{"formula": "Cu₃Pt(100) surface", "sg": "I4/mmm", "case": "7.4 Å film", "xc": "DFT (PBEsol)", "surface energy σ [J m-2]": 1.96}
{"formula": "TlCsF₂(010) surface", "sg": "C2/m", "case": "8.3 Å film", "xc": "SevenNet-l3i5+D3(BJ) (machine-learned potential)", "surface energy σ [J m-2]": 0.18}